Calculated properties

* hexagonal intermetallic CaNi3Cu2 [P6/mmm]: r2SCAN (remark: the magnetic order is undecided) net magnetization 0.1 μB/atom
* Na2CaMg [P4mm]: r2SCAN net magnetization 0.0 μB/atom
* orthorhombic calcium scandium oxide CaSc2O4 [Pnma]: r2SCAN net magnetization 0.0 μB/atom
* monoclinic InZr2SbO8 [C2/m]: r2SCAN net magnetization 0.0 μB/atom
* trigonal intermetallic SrMg2Bi2 [P-3m1]: r2SCAN net magnetization 0.0 μB/atom
* monoclinic LaYSe2S [P21/m]: r2SCAN net magnetization 0.0 μB/atom
* tetragonal WO2I2 [I4/mmm]: vdW-DF-cx net magnetization 0.0 μB/atom
* tetragonal scandium vanadium silicide ScVSi [P4/nmm]: r2SCAN (remark: the magnetic order is undecided) net magnetization 0.2 μB/atom
* trigonal K26Si6O25 [P3]: r2SCAN net magnetization 0.0 μB/atom
* tetragonal intermetallic LiScBi [P4/nmm]: r2SCAN+rVV10 (remark: the magnetic order is undecided) net magnetization 0.3 μB/atom
* monoclinic IrB3S3 [Cm]: r2SCAN net magnetization 0.0 μB/atom
* orthorhombic TlSbF8 [Cmmm]: optB86b-vdW net magnetization 0.0 μB/atom